Computed values

## MnNiP2O7 (space group #5)
r2SCAN+U results
F_vib including zero-point energy at 50 K: 90 meV per atom
F_vib including zero-point energy at 100 K: 89 meV per atom
F_vib including zero-point energy at 200 K: 81 meV per atom
F_vib including zero-point energy at 298 K: 67 meV per atom
F_vib including zero-point energy at 600 K: -7 meV per atom
F_vib including zero-point energy at 1000 K: -158 meV per atom

## rock-salt InN
r2SCAN results
F_vib including zero-point energy at 50 K: 52 meV per atom
F_vib including zero-point energy at 100 K: 50 meV per atom
F_vib including zero-point energy at 200 K: 39 meV per atom
F_vib including zero-point energy at 298 K: 19 meV per atom
F_vib including zero-point energy at 600 K: -82 meV per atom
F_vib including zero-point energy at 1000 K: -272 meV per atom

## BaAl2O7B2 (space group #155)
r2SCAN results
F_vib including zero-point energy at 50 K: 98 meV per atom
F_vib including zero-point energy at 100 K: 96 meV per atom
F_vib including zero-point energy at 200 K: 87 meV per atom
F_vib including zero-point energy at 298 K: 72 meV per atom
F_vib including zero-point energy at 600 K: -5 meV per atom
F_vib including zero-point energy at 1000 K: -157 meV per atom

## calcium magnesium nickel oxide (CaMg6NiO8) (space group #123)
r2SCAN+U results
F_vib including zero-point energy at 50 K: 68 meV per atom
F_vib including zero-point energy at 100 K: 67 meV per atom
F_vib including zero-point energy at 200 K: 61 meV per atom
F_vib including zero-point energy at 298 K: 49 meV per atom
F_vib including zero-point energy at 600 K: -27 meV per atom
F_vib including zero-point energy at 1000 K: -182 meV per atom